Calculated properties

PBEsol on HSE06 geometries predicts that a lanthanum atom occupying a zirconium lattice site (La_Zr) in monoclinic ordered Hf₀.₅Zr₀.₅O₂ (Pc, #7) (polar orthorhombic phase, Hf and Zr in alternate (001) planes, charge 0, spin 1/2, about C1 symmetry, nucleus: Zr with 7 O at 2.02 to 2.28 Å, 2.12 Å from the atom with the most spin) (remark: a lower, rearranged state exists; the isotropic part lacks core polarization) has an axial hyperfine parameter b of ⁹¹Zr (defined by A∥ = a + 2b) of -0.94 MHz. PBEsol on HSE06 geometries gives a copper atom occupying a zirconium lattice site (Cu_Zr) in monoclinic ZrO₂ (charge 0, spin 1/2, about C1 symmetry, nucleus: Zr with 7 O at 2.04 to 2.27 Å, 4.74 Å from the atom with the most spin) (remark: hardly checked against measurements for such a metal; the isotropic part lacks core polarization) an axial hyperfine parameter b of ⁹¹Zr (defined by A∥ = a + 2b) of -1.06 MHz.